Simulation summary

[r2SCAN meta-GGA] half-Heusler LiCdAs: E_above_hull = 0.0 meV/atom, cohesive energy Ec = 2.43 eV per atom, ρ = 5.21 g/cm3
[HSE06 + spin-orbit coupling] zircon-type scandium phosphate (I41/amd, #141), electron carriers: thermoelectric power at 900 K and a carrier density of 1e+18 cm⁻³ = -873 μV/K, thermoelectric power at 900 K and a carrier density of 1e+19 cm⁻³ = -675 μV/K, thermoelectric power at 900 K and a carrier density of 1e+20 cm⁻³ = -476 μV/K, thermoelectric power at 900 K and a carrier density of 1e+21 cm⁻³ = -276 μV/K
[r2SCAN+rVV10] NbSe2Br2 (C2/m), at 600 K: phonon thermal conductivity = 1.8 W/m-K, lattice thermal conductivity κ_pure of isotopically pure material = 1.8 W/m-K, lattice thermal conductivity at a grain size of 100 nm = 1.3 W/m-K, lattice thermal diffusivity = 1.1 mm²/s, CV = 1.58 MJ/(m³ K), heat-capacity-weighted anharmonic phonon linewidth as a percentage of frequency = 3.4
[HSE06 hybrid DFT] Ca2TeF2 (I4/mmm, #139): electronic contribution to the dielectric constant = 4.45, real part of the refractive index = 2.11, birefringence magnitude = 0.339, normal-incidence reflectance below the band gap = 0.127, electronic polarizability = 12.5 Å³ per formula unit
[r2SCAN+rVV10] YCu2ScTe4 (P2/m, #10): average on-site force constant of Y = 98 N/m, average on-site force constant of Cu = 61 N/m, average on-site force constant of Sc = 82 N/m, average on-site force constant of Te = 110 N/m
[r2SCAN meta-GGA] GdMoN3 (C2/c, #15), at T = 600 K: lattice contribution to the thermal conductivity parallel to a = 2.2 W/m-K, phonon thermal conductivity along b = 1.9 W/m-K, lattice thermal conductivity along the c axis = 3.4 W/m-K
[r2SCAN+rVV10] Cs3ZnCl5 (I4/mcm) (remark: without LO-TO splitting): ω_max(Γ) = 296 cm-1
[r2SCAN+rVV10] Ba3VS5 (Pnma, #62): constant-volume specific heat capacity at 298 K = 0.333 kJ/(kg K)